Calculated properties

Calculations on an O atom (in C6H21HfN3O4Ta; bonded to Ta and Hf) of the adsorbed product of the step Ta-O-H* + Hf(NMe2)4 → Ta-O-Hf(NMe2)3* + HNMe2 (earlier: TaCl5 binds at O-H and loses Cl as HCl, then H2O replaces the grafted group's Cl with OH, releasing HCl (four times)) on low-cristobalite SiO2 (101) facet terminated by single silanols at 4.9/nm² (coverage 0.61 per nm²) with PBEsol ΔSCF on r²SCAN+rVV10 geometries (remark: not checked against measurements; the product may have lower forms) yield a ΔBE(O 1s) vs. gas-phase H2O (reference O bonded to 2 H) of -3.55 eV.

With r²SCAN on r²SCAN+rVV10 geometries, we obtain for the reaction Si-C + H2O → Si-OH + H-C of one molecule with one Si-C bond in amorphous SiOCN with 11 at.% H (Si40O40N18C10H14 model) (at one 1.98 Å bond picked for a low transition state, with the attacked Si bonded to 3 O and 1 C, and the leaving C to 2 H and 2 Si at angles of 101°, 102° and 140° to the bond) (remark: not checked against measurements; the glass is a bond-switching model) a pre-reactive complex energy relative to the separated reactants (free molecule and empty glass) of 0.32 eV.

With r²SCAN+rVV10, we obtain for one Kr atom in a-ZrO2 (at one cell's bottleneck, in a ring of 5 Zr and 5 O atoms, centred 1.78 Å from the nearest atom of the undisturbed glass, closest contact Kr to O 2.50 Å, at the transition state) (remark: a learned potential made the glass; bonds of the glass change; a lower path may be missing) a Bader effective charge of krypton of -0.02 e, a Δr_max of the host atoms of 1.72 Å and a strain energy E_strain of the host glass of 3.57 eV.

Calculations on the reaction O-H* + O-AlCl2* → (O)2AlCl* + HCl (later ligand exchange; following O-H* + AlCl3 → O-AlCl2* + HCl; the grafted Al is bonded to one O and one OH of the surface) on mixed OH- and H-terminated Si(100)-(2×1), one of each on every dimer, OH all on one side of the dimer row (1.18 nm² cell) with RPBE//r²SCAN+rVV10 (remark: r2SCAN+rVV10 missed its lab check on barriers) yield an E_a of 0.99 eV, a barrier for the back reaction of the adsorbed products of 0.10 eV and an energetic span of the reaction path, desorption included (largest rise from any state to a later one) of 1.07 eV.

With HSE, we obtain for a missing Ge atom in zinc-blende SiGe (an ordered alloy, in its lowest form at each charge) (remark: the same atoms are lower as another defect; the spin is unsure; not checked against measurements) a ΔE^f (q = 0, hydrostatic, ΔV/V_0 = -1.5%) of -218 meV, a ΔE^f (q = 0, hydrostatic, ΔV/V_0 = +1.5%) of 190 meV, a formation energy relative to the unstrained crystal at -2% biaxial strain in the (001) plane, most stable orientation, defect charge 0 of -914 meV, a formation energy relative to the unstrained crystal at +2% biaxial strain in the (001) plane, most stable orientation, defect charge 0 of 78 meV, a ΔE_form (-1% strain, uniaxial stress ∥ [110], q = 0, most stable orientation) of -205 meV and a ΔE_form (+1% strain, uniaxial stress ∥ [110], q = 0, most stable orientation) of 22 meV.

With transition-state theory on rev-vdW-DF2//r²SCAN+rVV10, we obtain for bis(ethylbenzene)molybdenum adsorbed on a full inhibitor layer of butanethiol (bound by BuSH → C4H9* + S* + ½ H2; 2.7 per nm²) on bare W(110) (1.48 nm² cell, gas at 10 Pa) (remark: not checked against measurements; a structure isn't fully relaxed; with estimated vibrations) a log10 of the equilibrium site occupancy (fraction of sites) by the intact molecule at 250 °C, neglecting reactions of -7.3.

Calculations on antipolar orthorhombic ZrO2 (Pbca) with 6.25 cat.% La, 3.12 cat.% Ge and charge-compensating oxygen vacancies (1.56% of O sites) (stress-free, one quasi-random Zr29La2GeO63 cell) with r²SCAN (remark: not checked against measurements) yield a minimum pseudocubic lattice parameter of 5.075 Å, an intermediate pseudocubic lattice constant of 5.132 Å and a length of the longest pseudocubic cell edge of 5.277 Å.

Calculations on a Ba-on-Sc substitution in monoclinic ScAl7N8 (space group Cm, No. 8) (an ordered alloy) with r²SCAN with HSE06 band edges (remark: a further charge may be stable; this method missed its lab check) yield a highest stable defect charge state of 2 e and a lowest charge state that is stable of -1 e.

With optB88-vdW//rev-vdW-DF2, we obtain for the PF3 adsorbate layer on the Si termination of hexagonal MoSi2(10-11) (1.07 nm² cell) (remark: not checked against measurements) an average chemisorption or physisorption energy per adsorbate at 0.9 per nm², negative if bound of -1.04 eV, an average chemisorption or physisorption energy per adsorbate at 1.9 per nm², negative if bound of -0.98 eV and an average chemisorption or physisorption energy per adsorbate at 2.8 per nm², negative if bound of -0.86 eV.

With r²SCAN+rVV10, we obtain for a surface O atom (bonded to 3 Hf; 1.8 Å below the surface's top heavy atom; one of 3 alike) of fluorinated (-111) face of monoclinic-phase HfO2 carrying 18.3 fluorine atoms per square nanometer (remark: the surface is metastable, as it has a lower form) a smallest bond length d(O–Hf) of 1.96 Å and a length of the longest oxygen–hafnium bond of 2.14 Å.

Calculations on an O atom (neighbours Ga at 1.90 Å (which has 3 O), In at 2.14 Å (5 O), In at 2.14 Å (5 O); 2.89 Å from the defect) at interstitial H (charge -1; as H on metal; nearest metals Ga at 1.6 Å, In at 2.5 Å, Zn at 3.3 Å, Zn at 3.3 Å and In at 3.3 Å) in amorphous In-Ga-Zn oxide (In:Ga:Zn = 2:2:1) with r²SCAN (remark: not checked against measurements; a learned potential made the glass; usually not the lowest form at this charge; without the cell's charged background, about 0.2 eV higher per unit of positive charge; with the core hole its sign may differ) yield an initial-state chemical shift of the O 1s binding energy from its mean in the defect-free film of -0.24 eV and a ΔE_B(O 1s, initial state) with respect to the same site in the defect-free cell of -0.46 eV.

With optB88-vdW//rev-vdW-DF2, we obtain for Ir(CH2CHCH2)(CO)3_ad → Ir(CH2CHCH)(CO)3_ad + H_ad on IrSi (011) (Si-terminated, axes b < a < c) (remark: this method puts whole depositions too far uphill) a reaction energy relative to isolated adsorbed species, without coadsorbate interactions of 0.41 eV.

Calculations on the vapor-phase conversion of Ga(CH3)3 and Si2H6 into GaH(CH3)2 and CH3SiH2SiH3 by exchange of ligands with PBE0-D3(BJ)//ωB97X-D3(BJ) (remark: not checked against measurements) yield a reaction enthalpy ΔH_r (298 K) of -8.2 kJ/mol.

With r²SCAN ΔSCF on r²SCAN+rVV10 geometries, we obtain for a surface Mo atom (bonded to 10 Mo, and to O of the adsorbate; level with the adsorbate-free surface's top heavy atom; one of 3 alike) beside intact adsorbed tBuCOOH on bare Mo(110) (coverage 0.89 per nm²) (remark: its lab check passed, but had no case like this) a Mo 3d5/2 BE (vs. E_F, one-point calibration to experiment) of 227.85 eV, a binding energy offset of the molybdenum 3d5/2 photoemission peak from the substrate's own peak of -0.05 eV, an initial-state contribution to the substrate-referenced molybdenum 3d5/2 binding-energy shift of 0.08 eV and a relaxation contribution to the Mo 3d5/2 chemical shift with respect to the substrate peak of -0.13 eV.

Calculations on polar orthorhombic HfO2 whose cation sites are 6.25% Y and 3.12% Si, with 1.56% of the O sites vacant to compensate (stress-free, one quasi-random Hf29Y2SiO63 cell, uniform polarization reversal with the polar and spacer layers swapping roles) with HSE06 on r²SCAN+rVV10 geometries (remark: includes an atom's hop to another site; another path to the same state is lower) yield a calculated bandgap (at the transition state) of 5.8 eV.

Calculations on MoO2Cl2 adsorbed on a full inhibitor layer of 1,2,4-triazole (bound by triazole + OH* → C2H2N3* + H2O; 2.7 per nm²), less one molecule per cell, on OH-terminated amorphous Al2O3 (7.2 OH nm⁻²) (1.11 nm² cell) with r²SCAN+rVV10 (remark: not checked against measurements; one patch of a glass that a learned potential made; the slab has a lower form) yield an adsorption energy for molecular (undissociated) adsorption, negative if favorable of -1.43 eV.

With ωB97M-V//ωB97X-D3(BJ), we obtain for the gas-phase dissociation HfF4(PMe3)⁺ → HfF4⁺ + PMe3 (remark: not checked against measurements) a ΔE_diss(0 K) of 6.42 eV.

Calculations on gaseous Ta(NtBu)Br2 (name: dibromo(tert-butylimido)tantalum) with r²SCAN-D4//ωB97X-D3(BJ) (remark: not checked against measurements) yield a VIE of 7.98 eV, an IE_ad of 7.50 eV and a vertical EA of 1.26 eV.

With PBE0-D3(BJ)//ωB97X-D3(BJ), we obtain for gas-phase dissociative attachment (e + Fe(CO)4(NH3) → CO + Fe(CO)3(NH3)⁻) (remark: not checked against measurements; the double hybrid and the other functionals disagree) a 0 K thermochemical limit for the reaction of 0.48 eV.

Calculations on a complex of a N-on-O substitution and a missing O atom in zircon-type hafnium silicate (charge 0, spin 1/2, about Cs symmetry) with DD-PBE0 on HSE06 geometries (remark: this charge is never the stable one) yield a sum of Hf atomic spin populations of 0.17 electrons, a sum of N atomic spin populations of 0.11 electrons, a sum of O atomic spin populations of 0.24 electrons and a sum of Si atomic spin populations of 0.47 electrons.

Calculations on atomic hydrogen adsorbed on the (111) surface of cubic platinum (space group Fm-3m, No. 225) (unreconstructed, with the A step (close-packed, with a square microfacet), on the vicinal (557) surface with terraces 13.6 Å wide, one H per 8.3 Å of step, with H in the terrace's middle, in an hcp hollow, bonded to 3 Pt of the terrace) with GGA-PBEsol (remark: not checked against measurements) yield an energy relative to the most stable terrace site of 0.04 eV.

Calculations on the reaction Si-O + HF → Si-F + H-O of one molecule with one Si-O bond in borophosphosilicate glass with three B and two P to 14 Si (modelled as Si28B6P4O75) (at one 1.61 Å bond picked as typical, with the attacked Si bonded to 4 O, and the leaving O to 2 Si at an angle of 150° to the bond) with PBE0-D3(BJ) on r²SCAN+rVV10 geometries (remark: not checked against measurements; the glass is a bond-switching model) yield a pre-reactive complex energy relative to the separated reactants (free molecule and empty glass) of -0.36 eV.

Calculations on polar orthorhombic HfO2 whose cation sites are 3.12% La and 3.12% Gd, with 1.56% of the O sites vacant to compensate (stress-free, one quasi-random Hf30LaGdO63 cell, uniform polarization reversal with oxygen crossing the cation planes, through Pbcm) with DFT-LDA (remark: not checked against measurements) yield an energy barrier for polarization reversal of 150.2 meV per formula unit, an energy of the switched state referenced to the as-built state, dopants staying on the same sites of -3.7 meV per formula unit and a P_s = ΔP/2 along the c axis of 66.0 μC/cm².

Calculations on a surface Ir atom (bonded to 9 Ir, and to I of the adsorbate; level with the adsorbate-free surface's top heavy atom; one of 3 alike) beside reacted HI (split into I (on Ir) and H (on Ir)) on bare Ir(111) (coverage 0.98 per nm²) with r²SCAN+rVV10 (remark: other products may be lower) yield a length of the shortest iridium–iridium bond of 2.65 Å, a longest Ir–Ir bond length of 2.82 Å and an Ir–I(ads) bond length of 2.70 Å.

Calculations on the transition state of the gas-phase ligand exchange Si(CH3)3(N(CH3)2) + Al(CH3)3 → Si(CH3)4 + Al(N(CH3)2)(CH3)2 (singlet path) with ωB97X-D3(BJ) yield a modulus of the imaginary frequency ω‡ of 200 1/cm, a Si···Al separation in the additional bonding contact between the reactants of 2.78 Å, a MBO(Si–Al) for the additional bond between reactants 1 and 2 of 0.15 and a Σq_Hirshfeld (atoms of reactant 1) of 0.02 e.

Calculations on the gas-phase dissociative ionization e⁻ + NMe2Pr → CH3NCH2CH2CH3⁺ (rearranged) + CH3 + 2 e⁻ (parent molecule: N,N-dimethylpropylamine) with PBE0-D3(BJ)//ωB97X-D3(BJ) yield a 0 K thermochemical limit for the reaction of 8.28 eV.

With binary-encounter-Bethe (BEB) theory on Hartree-Fock orbitals with an ωB97M-V threshold, we obtain for gaseous SiCpF (name: (cyclopentadienyl)fluorosilicon) (remark: not checked against measurements) a total electron-impact ionization cross section at 70 eV of 14.4 Å², a total electron-impact ionization cross section at 100 eV of 14.1 Å², a total electron-impact ionization cross section at 200 eV of 11.2 Å², a total electron-impact ionization cross section at 500 eV of 6.63 Å² and a total electron-impact ionization cross section at 1000 eV of 4.04 Å².

Calculations on cubic indium phosphide (space group F-43m, No. 216) (in compression along [110], other stresses relaxed) with r²SCAN yield an effective elastic modulus of the slowest sound wave at a compressive strain of 12% of 1.8 GPa.

Calculations on gaseous IrO2Br2⁻ (singlet, anion of: dibromodioxoiridium) with ωB97X-D3(BJ) yield an Ir partial atomic charge (Hirshfeld) of 0.33 e, a partial charge per O atom (Hirshfeld) of -0.29 e and a partial charge per Br atom (Hirshfeld) of -0.38 e.

With PBEsol at r²SCAN's lattice, we obtain for a complex of a C-on-Si substitution and a missing N atom in beta-silicon nitride (space group P6_3/m, No. 176) (charge 0, Cs symmetry) a ⟨d(C–N)⟩ over 3 N neighbors of the defect C of 1.451 Å.

With ωB97X-D3(BJ), we obtain for gaseous MgH(NHMe)⁻ (doublet, anion of: hydrido(methylamido)magnesium) a distance from central Mg to ligand H of 1.786 Å, a distance between Mg and N of 1.959 Å and a H–Mg–N angle of 121 degrees.

Calculations on MoO2Cl2 adsorbed on TiN(111), with a full layer of O in the places of the next N (coverage 1.08 per nm², intact) with r²SCAN+rVV10 (remark: an idealized termination; a bond of the surface opens) yield a net Bader charge of the adsorbate of -0.55 e, a ΔΦ of 0.04 eV and an absolute value of the Hirshfeld magnetic moment on the adsorbate of 0.93 Bohr magnetons.